## pyrite-type SnO2, temperature: 300, mass of: O, mass: 4.0
Boltzmann equation in the hybrid HSE06, with O's mass set to 4 results
⟨κ_l⟩ (300 K, BTE, HSE06, one element assigned a different mass): 39.14 W/m-K
maximum directional κ_lat at T = 300 K from the phonon BTE with HSE06 force constants and an artificial mass for one element: 39.14 W/m-K
smallest eigenvalue of κ_lat (HSE06, phonon BTE, T = 300 K, one element's mass altered): 39.14 W/m-K
lattice thermal conductivity anisotropy ratio κ_max/κ_min at 300 K (BTE, HSE06, one element's mass changed): 1.00
average isotopically pure lattice thermal conductivity at 300 K (BTE, HSE06, atomic mass of one element changed): 43.45 W/m-K
phonon ⟨Γ/ω⟩ at 300 K (HSE06, BTE, modified mass for one element): 0.63 %

## ZnB2O4 (I-4), temperature: 300, grain: 20, mass of: Zn, mass: 24.3
Boltzmann equation in the hybrid HSE06, with Zn's mass set to 24.3 results
⟨κ_l⟩ (300 K, BTE, HSE06, one element assigned a different mass): 42.33 W/m-K
maximum directional κ_lat at T = 300 K from the phonon BTE with HSE06 force constants and an artificial mass for one element: 42.93 W/m-K
smallest eigenvalue of κ_lat (HSE06, phonon BTE, T = 300 K, one element's mass altered): 42.04 W/m-K
lattice thermal conductivity anisotropy ratio κ_max/κ_min at 300 K (BTE, HSE06, one element's mass changed): 1.02
average isotopically pure lattice thermal conductivity at 300 K (BTE, HSE06, atomic mass of one element changed): 43.34 W/m-K
phonon ⟨Γ/ω⟩ at 300 K (HSE06, BTE, modified mass for one element): 0.78 %

## monoclinic Cu2PbO2 (C2/c), temperature: 300, mass of: Pb, mass: 64.0
Boltzmann equation in the hybrid HSE06, with Pb's mass set to 64 results
⟨κ_l⟩ (300 K, BTE, HSE06, one element assigned a different mass): 4.34 W/m-K
maximum directional κ_lat at T = 300 K from the phonon BTE with HSE06 force constants and an artificial mass for one element: 5.86 W/m-K
smallest eigenvalue of κ_lat (HSE06, phonon BTE, T = 300 K, one element's mass altered): 3.14 W/m-K
lattice thermal conductivity anisotropy ratio κ_max/κ_min at 300 K (BTE, HSE06, one element's mass changed): 1.87
average isotopically pure lattice thermal conductivity at 300 K (BTE, HSE06, atomic mass of one element changed): 4.37 W/m-K
phonon ⟨Γ/ω⟩ at 300 K (HSE06, BTE, modified mass for one element): 2.40 %

## cubic Rh2CdSe4 (Fd-3m), temperature: 300, grain: 50, mass of: Rh, mass: 192.2
Boltzmann equation in the hybrid HSE06, with Rh's mass set to 192.2 results
⟨κ_l⟩ (300 K, BTE, HSE06, one element assigned a different mass): 14.95 W/m-K
maximum directional κ_lat at T = 300 K from the phonon BTE with HSE06 force constants and an artificial mass for one element: 14.95 W/m-K
smallest eigenvalue of κ_lat (HSE06, phonon BTE, T = 300 K, one element's mass altered): 14.95 W/m-K
lattice thermal conductivity anisotropy ratio κ_max/κ_min at 300 K (BTE, HSE06, one element's mass changed): 1.00
average isotopically pure lattice thermal conductivity at 300 K (BTE, HSE06, atomic mass of one element changed): 15.27 W/m-K
phonon ⟨Γ/ω⟩ at 300 K (HSE06, BTE, modified mass for one element): 0.58 %

## double perovskite TaAlSr2O6 (Fm-3m), temperature: 300, mass of: Sr, mass: 152.0
Boltzmann equation in the hybrid HSE06, with Sr's mass set to 152 results
⟨κ_l⟩ (300 K, BTE, HSE06, one element assigned a different mass): 8.61 W/m-K
maximum directional κ_lat at T = 300 K from the phonon BTE with HSE06 force constants and an artificial mass for one element: 8.61 W/m-K
smallest eigenvalue of κ_lat (HSE06, phonon BTE, T = 300 K, one element's mass altered): 8.61 W/m-K
lattice thermal conductivity anisotropy ratio κ_max/κ_min at 300 K (BTE, HSE06, one element's mass changed): 1.00
average isotopically pure lattice thermal conductivity at 300 K (BTE, HSE06, atomic mass of one element changed): 8.65 W/m-K
phonon ⟨Γ/ω⟩ at 300 K (HSE06, BTE, modified mass for one element): 2.03 %

## tetragonal ZnP2N4 (I-4), temperature: 300, mass of: Zn, mass: 24.3
Boltzmann equation in the hybrid HSE06, with Zn's mass set to 24.3 results
⟨κ_l⟩ (300 K, BTE, HSE06, one element assigned a different mass): 56.59 W/m-K
maximum directional κ_lat at T = 300 K from the phonon BTE with HSE06 force constants and an artificial mass for one element: 71.24 W/m-K
smallest eigenvalue of κ_lat (HSE06, phonon BTE, T = 300 K, one element's mass altered): 49.26 W/m-K
lattice thermal conductivity anisotropy ratio κ_max/κ_min at 300 K (BTE, HSE06, one element's mass changed): 1.45
average isotopically pure lattice thermal conductivity at 300 K (BTE, HSE06, atomic mass of one element changed): 57.75 W/m-K
phonon ⟨Γ/ω⟩ at 300 K (HSE06, BTE, modified mass for one element): 0.60 %

## rhombohedral Al3Ge2Sb3 (R3m), temperature: 300, mass of: Ge, mass: 122.0
Boltzmann equation in the hybrid HSE06, with Ge's mass set to 122 results
⟨κ_l⟩ (300 K, BTE, HSE06, one element assigned a different mass): 22.90 W/m-K
maximum directional κ_lat at T = 300 K from the phonon BTE with HSE06 force constants and an artificial mass for one element: 25.67 W/m-K
smallest eigenvalue of κ_lat (HSE06, phonon BTE, T = 300 K, one element's mass altered): 17.34 W/m-K
lattice thermal conductivity anisotropy ratio κ_max/κ_min at 300 K (BTE, HSE06, one element's mass changed): 1.48
average isotopically pure lattice thermal conductivity at 300 K (BTE, HSE06, atomic mass of one element changed): 24.22 W/m-K
phonon ⟨Γ/ω⟩ at 300 K (HSE06, BTE, modified mass for one element): 0.29 %

## triclinic GaAgSi2AsP3 (P1), temperature: 300, grain: 50, mass of: As, mass: 31.0
Boltzmann equation in the hybrid HSE06, with As's mass set to 31 results
⟨κ_l⟩ (300 K, BTE, HSE06, one element assigned a different mass): 15.14 W/m-K
maximum directional κ_lat at T = 300 K from the phonon BTE with HSE06 force constants and an artificial mass for one element: 16.11 W/m-K
smallest eigenvalue of κ_lat (HSE06, phonon BTE, T = 300 K, one element's mass altered): 13.30 W/m-K
lattice thermal conductivity anisotropy ratio κ_max/κ_min at 300 K (BTE, HSE06, one element's mass changed): 1.21
average isotopically pure lattice thermal conductivity at 300 K (BTE, HSE06, atomic mass of one element changed): 15.37 W/m-K
phonon ⟨Γ/ω⟩ at 300 K (HSE06, BTE, modified mass for one element): 0.77 %